crystal  system  method  remark  overall reaction energy, normalised to the number of atoms removed [eV]
amorphous Al₂O₃ (7.2 F nm⁻²)  reaction Al* + 3 F* + 3 Hhfac(g) → Al vacancy + Al(hfac)3(g) + 3 HF(g) at a top Al atom (originally bonded to 2 O and 2 F), 1.11 nm² cell  HSE06-D3(BJ)//r²SCAN+rVV10  r2SCAN+rVV10 missed its lab check on which materials etch; one patch of a glass that a learned potential made; the surface is metastable, as it has a lower form  1.75
HfF₄ (100)  reaction Hf* + 4 F* + 2 Hhfac(g) → Hf vacancy + HfF2(hfac)2(g) + 2 HF(g) at a top Hf atom (originally bonded to 6 F), 1.52 nm² cell  ωB97M-V//r²SCAN+rVV10  r2SCAN+rVV10 missed its lab check on which materials etch  3.05